Simulation summary

We ran r2SCAN on a (100)-oriented L10 NiCu surface (P4/mmm, no. 123) (Cu termination above Ni) and found that its work function φ is 4.73 eV.
We ran r2SCAN+rVV10 on a (001)-oriented C₁₈H₃₀CdN₄O₆S₂ surface (P1̄, no. 2) (H termination above 2 H, OH, H and C₂H₂) and found that its surface formation energy is 0.12 J m⁻².
We ran r2SCAN+rVV10 on a (001)-oriented surface of iridium niobium sulfide (IrNb₃S₈) (C2/c, no. 15) (S termination above 2 S) and found that its work function φ is 5.44 eV.
We ran r2SCAN with HSE06 band edges on the Sn vacancy (V(Sn)) in β-tin(II) tetraborate (remark: further charges may be stable) and found that its number of unpaired electrons in the -1 charge state is 1 and its number of unpaired electrons in the -2 charge state is 0.00.
We ran r2SCAN with HSE06 band edges on the Se vacancy (V(Se)) in copper magnesium aluminum selenide (CuMg₂AlSe₄) (I4̄2m, no. 121) (growth conditions giving the lowest defect formation energy) and found that its formation energy at the VBM for charge state +2 is 1.09 eV, its formation energy at the VBM for charge state +1 is 2.27 eV, its formation energy at the VBM for charge state 0 is 3.13 eV, its formation energy at the VBM for charge state -1 is 5.47 eV and its formation energy at the VBM for charge state -2 is 8.48 eV.
We ran r2SCAN on a (011̄2)-oriented surface of Sc-Ir-Cu compound Sc₄Ir₂Cu (R3̄m, no. 166) (a half-occupied layer of Cu termination above 2 Sc) and found that its work function φ is 3.12 eV.
When the (010) surface of Ti3GaC (Cmcm) (ending in 2 Ga over 2 Ti and, on the other side, ending in 2 Ti over Ti) is calculated with r2SCAN, the average surface energy is 2.27 J m⁻² and the directionally averaged mean tensile surface stress f is 1.4 N/m.
When a random alloy of Ti0.75Sc0.25Rh3 (Pm-3m) is calculated with r2SCAN, the ΔH_mix is 3.8 meV per atom, the symmetric Margules parameter W is 0.081 eV per shared site, the D_calc is 10.44 g/cm^3 and the excess volume relative to Vegard's law is 0.0 %.
When a (100)-oriented surface of zinc iridium sulfide (ZnIr₂S₄) (Fd3̄m, no. 227) (a half-occupied layer of Zn termination above 2 S, from the bulk band edges) is calculated with r2SCAN, the EA is 4.04 eV.
When a (001)-oriented surface of zirconium copper silicide (Zr₄CuSi₄) (C2/m, no. 12) (a half-occupied layer of Cu termination above ZrSi) is calculated with r2SCAN, the work function φ is 4.02 eV.
We ran HSE06 on interstitial vanadium diffusion in GeO₂ (germanium oxide) (P4₂/mnm, no. 136) (rutile, 3+ charge state, unpaired electrons: 2) and found that its migration barrier along [0 0 1] is 0.80 eV.
When a (001)-oriented natisite-type Na₂TiGeO₅ surface (a half-occupied layer of Na termination above O) is calculated with r2SCAN, the E − E_VBM of occupied surface states is 0.14 eV and the isotropic surface stress f (tensile positive) is -0.1 N/m.
When the Ge–vacancy complex (Ge(La)–V(La)) in hexagonal lanthanum(III) oxide (P3̄m1, no. 164) is calculated with r2SCAN (remark: the host may rearrange around Ge_La–v_La(0); Ge_La–v_La can rearrange into a lower defect), the metastable acceptor ionization energy (0/-1) is 0.70 eV.
When a random alloy of Zn2VPO7 (C2/m) is calculated with r2SCAN, the mean V–O NN distance is 1.71 Å and the mean P–O NN distance is 1.54 Å.
When Be replacing B (Be(B)) in hexagonal boron nitride is calculated with r2SCAN+rVV10 with HSE06 band edges (remark: further charges may be stable), the acceptor ionization energy (0/-1) is 1.25 eV and the Ec − ε(0/-1) is 4.27 eV. As measured, BN (cubic, F-43m) has a defect level above the valence band of 0.23 eV (single crystal, for Be, 298 to 873 K, acceptor, activation energy from resistance slope, resistance vs temperature). As measured, BN (zinc blende, F-43m) has a defect level above the valence band of 0.3 eV (for Be, acceptor, activation energy, electrical measurements).
When the neutral Si vacancy (V(Si)) in cobalt nickel silicide (Co₇NiSi₁₆) (Fm3̄m, no. 225) (32f site at (0.12, 0.12, 0.12), Si-rich conditions) is calculated with r2SCAN, the unrelaxed formation energy E_f is 2.61 eV and the ΔM_net is 0.0 Bohr magnetons.
We ran r2SCAN on the Sc-Cu-Zn compound ScCu₅Zn₂ (P4/mmm, no. 123) and found that its smallest copper–copper separation d_min is 2.50 Å, its nearest-neighbour bond length d(Cu–Zn) is 2.50 Å and its nearest-neighbour bond length d(Sc–Cu) is 2.67 Å.
When the H interstitial (Hᵢ) in bismuth gallium sulfide (Bi₃GaS₆) (Cmc2₁, no. 36) (growth conditions giving the lowest defect formation energy) is calculated with r2SCAN+rVV10 with HSE06 band edges, the midgap formation energy is 0.61 eV.
We ran r2SCAN with HSE06 band edges on C replacing N (C(N)) in strontium tungsten nitride (Sr₃WN₄) (Pmn2₁, no. 31) (Wyckoff site 4b, x = 0.2, y = 0.69, z = 0.55, growth conditions minimizing the defect formation energy) (remark: further charges may be stable) and found that its formation energy at the VBM for charge state +3 is 0.19 eV, its formation energy at the VBM for charge state +2 is 0.88 eV, its formation energy at the VBM for charge state +1 is 1.39 eV, its formation energy at the VBM for charge state 0 is 2.10 eV and its formation energy at the VBM for charge state -1 is 3.69 eV.
We ran r2SCAN with HSE06 band edges on As on the W site (As(W)) in NaW₂O₅(AsO₄) (P2₁2₁2₁, no. 19) (site 4a: 0.11 0.11 0.65) (remark: further charges may be stable) and found that its number of unpaired electrons in the +2 charge state is 1, its number of unpaired electrons in the 0 charge state is 1 and its number of unpaired electrons in the -1 charge state is 0.00.
We ran PBE0 on the Si–Zr complex (Si(Al)–Zr(Al)) in corundum (aluminium oxide) (remark: some electrons of Si_Al–Zr_Al(-4) may be the host's own; some electrons of Si_Al(-3) may be the host's own) and found that its E_bind (Si(Al)⁻³ + Zr(Al)⁻¹ → (Si(Al)-Zr(Al))⁻⁴, positive means attraction) is 1.92 eV.
When Se vacancy in Ag2CdSnSeS3 (Cm) (in the growth that favours it most) is calculated with r2SCAN+rVV10 with HSE06 band edges (remark: further charges may be stable), the formation energy at the VBM for charge state +2 is 2.07 eV, the formation energy at the VBM for charge state +1 is 1.66 eV and the formation energy at the VBM for charge state 0 is 1.56 eV.
When the (110) surface of RbCuCl3 (C2/c) (ending in RbCl over Rb, from the bulk band edges) is calculated with r2SCAN, the ionization potential is 5.79 eV.
We ran r2SCAN+U on a (010)-oriented ZnCoP₂O₇ surface (P2₁/c, no. 14) (Zn termination above Co) and found that its surface formation energy is 0.98 J m⁻².
We ran r2SCAN on Taᵢ migration in GaSb (gallium(III) antimonide) (F4̄3m, no. 216) (zinc-blende, 2+ charge state, unpaired electrons: 3) (remark: The search reached its limit of time before it had tried every likely hop, so a lower path is likelier than usual; The lowest form's or the saddle's largest moves, in the smaller cell and then in HSE06, add up to over 0.8 Å, so HSE06's value is less sure) and found that its migration barrier in all three dimensions is 1.47 eV.
When C replacing P (C(P)) in BaCaMgAsP (Cmc2₁, no. 36) is calculated with DD-RSH-CAM, the acceptor ionization energy (0/-1) is 0.84 eV and the Ec − ε(0/-1) is 0.62 eV.
When SiO₂ (silicon(IV) oxide) (Ibam, no. 72) is calculated with r2SCAN, the heat of formation is -3.02 eV per atom. When SiO2 (α) is measured, the formation enthalpy is -910.7 kJ/mol (single crystal, 298.15 K, calorimetry).
When a (100)-oriented half-Heusler TiPtSn surface (F4̄3m, no. 216) (a half-occupied layer of Pt termination above TiSn, from the bulk band edges) is calculated with HSE06, the ionization potential is 4.86 eV.
When a (011̄2)-oriented surface of Li-Ga compound Li₃Ga₂ (R3̄m, no. 166) (a half-occupied layer of Li termination above Li and Ga) is calculated with r2SCAN, the surface formation energy is 0.79 J m⁻².
We ran r2SCAN+rVV10 with HSE06 band edges on Si on P's site in Ba2GeP2 (P21/c) (site 4e at 0.24 0.1 0.67) and found that its emission linewidth at 300 K for hole capture by the -1 charge state is 0.21 eV.
When the In–Si complex (In(Zn)–Si(Zn)) in wurtzite zinc monoxide is calculated with HSE06, the E_bind (In(Zn)⁺¹ + Si(Zn)⁺² → (In(Zn)-Si(Zn))⁺³, positive means attraction) is -0.94 eV.
We ran r2SCAN with HSE06 band edges on Ce on Li's site in LiTa3O8 (C2/c) (remark: further charges may be stable) and found that its number of unpaired electrons in the +3 charge state is 0.00, its number of unpaired electrons in the +2 charge state is 1 and its number of unpaired electrons in the +1 charge state is 2.